r2SCAN+rVV10 run on initially unpassivated molybdenum (211) surface with sulfur adsorbed to an areal density of 12.4 atoms/nm², surface area of 0.97 nm² per cell (remark: a rebuilt layer, which a real surface needn't reach; from a provisional projection; r2SCAN+rVV10's magnetism here may be an artefact) finished: mean ICOHP of the intact back bonds to Mo before the modification (surface Mo bonded to 1 S of the added atoms) = -2.03 eV, mean ICOHP of the intact back bonds to Mo after the modification (surface Mo bonded to 1 S of the added atoms) = -1.99 eV